Simulation summary

Crystal; Symmetry; Theory; Rigidity modulus [GPa]; Young's modulus E [GPa]
monoclinic LaBi3Te6; P2_1/m, monoclinic; r²SCAN; 13; 33
orthorhombic Tl2Ni3S4; Fmmm, orthorhombic; r²SCAN; 8; 22
monoclinic Sc5BSe4; C2/m, monoclinic; r²SCAN; 59; 144
monoclinic Tb2PdGe2; C2/m, monoclinic; r²SCAN; 54; 138
monoclinic Sc11W12MoO48; P2/m, monoclinic; r²SCAN+U; 101; 263
tetragonal SrCuSF; P4/nmm, tetragonal; r²SCAN; 37; 95
HgCd4Te5; R3m; r²SCAN; 14; 38
tetragonal Sc4Mg3; I4/mmm, tetragonal; r²SCAN+rVV10; 33; 82
orthorhombic AlTeBr; Pnnm, orthorhombic; r²SCAN+rVV10; 11; 28
orthorhombic BiZr4Te3; Pmmn, orthorhombic; r²SCAN+rVV10; 36; 87
PbTb2Te4; P2/m; r²SCAN+rVV10; 24; 59
hexagonal La5Pb3; P6_3/mcm, hexagonal; r²SCAN+rVV10; 26; 66
orthorhombic Y2GaTe; Cmcm, orthorhombic; r²SCAN; 42; 105
trigonal Sr2Bi2Te5; P-3m1, trigonal; r²SCAN; 16; 38
tetragonal BaAuTl3; I4mm, tetragonal; r²SCAN; 12; 33
monoclinic Y2Co2Ge2C; C2/m, monoclinic; r²SCAN; 70; 176
rhombohedral YIn2Te4; R-3m, rhombohedral; r²SCAN+rVV10; 6; 17
orthorhombic YAu; Cmcm, orthorhombic; r²SCAN; 16; 47
Sr2AlCrAsO3; P4/nmm; r²SCAN; 63; 156
orthorhombic ordered Bi2Se1.5S1.5; Pmc2_1, orthorhombic; r²SCAN+D4; 15; 39
orthorhombic AuZnAl; Fddd, orthorhombic; r²SCAN; 18; 50
monoclinic Sr2V3O9; Cc, monoclinic; r²SCAN+rVV10; 39; 102
VCoOs; P63/mmc; r²SCAN; 141; 361
tetragonal Th4SbTe3; P4/mmm, tetragonal; r²SCAN; 53; 131